Simulation summary

With PBEsol, we obtain for AlSc<sub>3</sub>N<sub>4</sub> in Cmmm, #65 an isotropic shear modulus μ (Hill approximation) of 159.8 GPa, a modulus of elasticity (Hill average) of 385.9 GPa, a Poisson's ratio (Hill) of 0.207, a longitudinal sound speed in the polycrystalline material of 10.04 km s⁻¹, a polycrystalline transverse sound velocity of 6.101 km s⁻¹ and an elastic-constant Debye temperature T<sub>D</sub> of 915.5 K. With LDA, we obtain for HgCd<sub>4</sub>Mg<sub>3</sub>Te<sub>8</sub> in Pm, #6 a density ρ of 5.491 g/cc, a mean nearest-neighbor separation of 2.769 Å, a cell length a of 7.825 Å, a length of lattice vector b of 4.543 Å, a c-axis length of 14.84 Å and a conventional unit-cell parameter β of 90.00 °. With PBE, we obtain for PbSi<sub>7</sub>C<sub>8</sub> in P3m1, #156 (-2% uniaxial strain along [0001]) a cell length a of 3.178 Å, a c-axis length of 20.52 Å, a density ρ of 4.625 g/cc, a mean nearest-neighbor separation of 1.885 Å, a shortest Si–neighbor distance in the first coordination shell of 1.815 Å and a longest Si bond length in the first coordination shell of 1.931 Å. Calculations on a freestanding sheet of moly disulfide (MoS<sub>2</sub>) with Stillinger-Weber (force field) yield an average two-dimensional elastic modulus E<sub>2D</sub> of 97.79 N/m.